Task: estimate the r²SCAN result for an O atom (bonded to 2 In, 1 Ga and 1 Zn; 3.37 Å from the defect) at two interstitial H from a split H2 (charge 0; as one H on metal and a hydroxyl; the metals nearest to either H are Zn at 1.9 Å, In at 1.9 Å, Ga at 2.4 Å, In at 2.5 Å and Zn at 3.2 Å) in low-density amorphous InGaZnO4 (4.75 g/cm³) (remark: not checked against measurements; a learned potential made the glass; with the core hole its sign may differ).
Answer: initial-state O 1s core-level binding energy shift relative to the O average in the defect-free film 0.67 eV and initial-state O 1s core-level binding energy shift relative to the same atom in the defect-free structure 0.26 eV

Q: What does HSE give for a Hf atom (bonded to 1 H at 1.82 Å and 5 O at 1.95 to 2.69 Å; bonded to the added H; 2.6 Å into the amorphous Hf0.5Zr0.5O2 from the SiO2/Hf0.5Zr0.5O2 interface nearest the channel's lower face) at interstitial H (charge -1; 1.6 Å into the amorphous Hf0.5Zr0.5O2 from the SiO2/Hf0.5Zr0.5O2 interface nearest the channel's lower face) in a stack of Hf0.5Zr0.5O2/SiO2 bilayer on (001) silicon (remark: one small model of the interface; includes a wider rearrangement of the stack)?
A: The IAO-derived net atomic charge q(Hf) in the ground state is 1.42 e.

Q: What does LC-ωPBE-D3(BJ)/SMD//B3LYP-D4 with no outer waters and a literature proton hydration energy give for the [WO2F3(H2O)]⁻/[WOF3(OH)2]²⁻ redox couple in water (remark: the same calculation in ωB97M-V/SMD missed its lab check; the method's mean absolute error on like measurements is 0.44 V)?
A: The standard reduction potential vs. SHE is -0.92 V.

Q: What does GGA-PBEsol give for a two-dimensional TaOCl2 monolayer with the NbOI2-type lattice (polar initial guess, then relaxed) (remark: not checked against measurements; it has no polar well)?
A: The vacuum-aligned VBM (upper-side vacuum) is -5.591 eV and the E_CBM w.r.t. the vacuum above the top surface is -4.809 eV.